CoAlCl<sub>6</sub> (C2/m) was studied in DFT-HSE06, where its calculated min. direct gap equals 3.495 eV. Ca<sub>2</sub>TiSnPN<sub>3</sub> (Pm) was studied in DFT-r2SCAN, where its mass density equals 4.440 g/cm3, its average nearest-neighbor distance equals 2.198 angstrom, its lattice parameter along the a axis equals 6.162 angstrom, its length of lattice vector b equals 3.302 angstrom, its unit-cell parameter c equals 6.300 angstrom and its lattice angle β of the conventional cell equals 111.1 degrees.